TaNb$_{2}$C$_{3}$ in Immm | r2SCAN | volume: 11.2 Å3/atom
AgGaSeTe in P3m1 | PBE+D3(BJ) | volume: 26.4 Å3/atom
Y$_{2}$In$_{3}$AlN$_{6}$ in Cm | PET-OMAD-S (machine-learned potential) | volume: 12.6 Å3/atom
FePtSi in Fdd2 | PBE | volume: 14.6 Å3/atom